Within DFT (r2SCAN), an Al substitutional on Zn (site 4 of 5) in monoclinic MgS₃Se₃Zn₅ [Cm] (1-in-15 replacement) is found to have a lattice parameter a of 14.58 Å, a unit-cell parameter b of 3.974 Å, a c of 9.392 Å, an average distance from the dopant site to its 4 nearest neighbors of 2.412 Å and an atomic volume change ΔΩ/Ω0 of 1.050 %. Within r2SCAN+D3(BJ), a Pb substitutional on Ta in 2H-tantalum diselenide (doped with 25% lead) is found to have a lattice parameter a of 3.482 Å, a c of 13.35 Å, an average distance from the dopant site to its 6 nearest neighbors of 2.897 Å and an atomic volume change ΔΩ/Ω0 of 4.996 %. Within DFT (r2SCAN), tetragonal Ag₂BBaSe₄ [I4̄2m] is found to have a lattice parameter a of 6.872 Å, a c of 7.984 Å, a ρ of 5.987 g/cm3, an average nearest-neighbor distance ⟨dNN⟩ of 2.374 Å and a minimum distance between any two atoms of 2.064 Å. Ta2V2CN3 [P3m1] was studied in DFT (r2SCAN), where its lattice parameter a equals 3.142 Å, its c equals 11.27 Å, its ρ equals 8.926 g/cm3, its average nearest-neighbor distance ⟨dNN⟩ equals 1.926 Å and its minimum distance between any two atoms equals 1.825 Å.